Task: estimate the HISS result for Al on As's site in zinc-blende AlAs in F-43m (net spin 3 μB at charge +1 and 2 μB at charge 0) (remark: such values missed their lab check).
Answer: Eem^vert (e⁻ capture, initial q = +1) 1.08 eV, vertical electron photoionization energy of the defect in charge state 0 1.76 eV, vertical luminescence energy for valence-band hole capture, initial defect charge 0 0.61 eV and vertical absorption energy for exciting a valence band electron to the defect at charge +1 1.30 eV

Task: estimate the HISS result for the gallium-gold pair (Ga_Si–Au_Si) in diamond cubic Si (net spin 2 μB at charge 0 and 1 μB at charge -1) (remark: the spin is unsure; such values missed their lab check).
Answer: Eem^vert (e⁻ capture, initial q = 0) 0.43 eV, vertical electron photoionization energy of the defect in charge state -1 0.76 eV, vertical luminescence energy for valence-band hole capture, initial defect charge -1 0.66 eV and vertical absorption energy for exciting a valence band electron to the defect at charge 0 0.99 eV

Q: What does DFT (r2SCAN) give for Cr on Ti's site in tetragonal SrTiO3 in I4/mcm (net spin 0 μB at charge +2 and 1 μB at charge +1) (remark: the same atoms are lower as another defect; depends on the cell's size; may include a distortion of the host itself; such energies were too low in their lab check)?
A: The Eem^vert (e⁻ capture, initial q = +2) is 1.01 eV and the vertical absorption energy for exciting a valence band electron to the defect at charge +2 is 1.29 eV.

Task: estimate the DFT (r2SCAN) result for a vacancy on the tungsten sublattice in 2H-S2W in P6_3/mmc, No. 194 (net spin 0 μB at charge 0 and 1 μB at charge -1) (remark: such energies were too low in their lab check).
Answer: Eem^vert (e⁻ capture, initial q = 0) 0.92 eV, vertical electron photoionization energy of the defect in charge state -1 1.04 eV and vertical absorption energy for exciting a valence band electron to the defect at charge 0 0.17 eV

Task: estimate the hybrid DFT (HSE06) result for the vacancy-calcium pair (V_O–Ca_Ga) in β-Ga2O3 in C2/m, No. 12 (on the O site with 3 Ga neighbours at a mean 1.91 Å and the Ga site with 6 O neighbours at a mean 2.00 Å, net spin 1 μB at charge +2 and 0 μB at charge +1, in a metastable form at charge +2) (remark: such energies were too low in their lab check).
Answer: Eem^vert (e⁻ capture, initial q = +2) 2.66 eV

Q: What does HISS give for the hydrogen-carbon pair (H_i–C_O) in HfO4Zr in Pc, No. 7 (on the O site with 2 Hf + 2 Zr neighbours at a mean 2.19 Å, net spin 1 μB at charge -2 and 0 μB at charge -3, in a metastable form at charge -2) (remark: one charge is never the lowest (negative U); the host also self-traps holes; such values missed their lab check)?
A: The vertical luminescence energy for valence-band hole capture, initial defect charge -3 is 2.62 eV and the vertical absorption energy for exciting a valence band electron to the defect at charge -2 is 4.71 eV.

Q: What does hybrid DFT (HSE06) give for Zn on Al's site next to a vacancy of N in wurtzite AlN in P63mc (net spin 0 μB at charge +2 and 1 μB at charge +1) (remark: such energies were too low in their lab check)?
A: The Eem^vert (e⁻ capture, initial q = +2) is 2.98 eV, the vertical electron photoionization energy of the defect in charge state +1 is 5.34 eV, the vertical luminescence energy for valence-band hole capture, initial defect charge +1 is 0.26 eV and the vertical absorption energy for exciting a valence band electron to the defect at charge +2 is 2.62 eV.

Q: What does DD-r2SCAN give for interstitial C in C in Fd-3m (net spin 1 μB at charge -1 and 0 μB at charge -2, in a metastable form at charge -1) (remark: such values missed their lab check)?
A: The Eem^vert (e⁻ capture, initial q = -1) is 0.34 eV, the vertical electron photoionization energy of the defect in charge state -2 is 0.49 eV, the vertical luminescence energy for valence-band hole capture, initial defect charge -2 is 5.10 eV and the vertical absorption energy for exciting a valence band electron to the defect at charge -1 is 5.25 eV.

Task: estimate the DFT (r2SCAN) result for scandium on the hafnium site in tetragonal HfO4Si in I4_1/amd, No. 141 (net spin 1 μB at charge 0 and 0 μB at charge -1) (remark: the same atoms are lower as another defect; depends on the cell's size; such energies were too low in their lab check).
Answer: Eem^vert (e⁻ capture, initial q = 0) 5.58 eV and vertical absorption energy for exciting a valence band electron to the defect at charge 0 0.42 eV

Task: estimate the DD-r2SCAN result for manganese on the boron site in cubic BN in F-43m, No. 216 (net spin 4 μB at charge 0 and 5 μB at charge -1) (remark: such values missed their lab check).
Answer: Eem^vert (e⁻ capture, initial q = 0) 2.93 eV, vertical electron photoionization energy of the defect in charge state -1 4.10 eV, vertical luminescence energy for valence-band hole capture, initial defect charge -1 2.58 eV and vertical absorption energy for exciting a valence band electron to the defect at charge 0 3.75 eV

Q: What does DFT (r2SCAN) give for osmium on the titanium site in rutile O2Ti in P4_2/mnm, No. 136 (net spin 0 μB at charge +4 and 1 μB at charge +3) (remark: an unsure charge correction; depends on the cell's size; such energies were too low in their lab check)?
A: The Eem^vert (e⁻ capture, initial q = +4) is 1.17 eV.

Q: What does HISS give for technetium on the zirconium site in baddeleyite (O2Zr) (net spin 0 μB at charge +3 and 1 μB at charge +2) (remark: such values missed their lab check)?
A: The Eem^vert (e⁻ capture, initial q = +3) is 4.34 eV.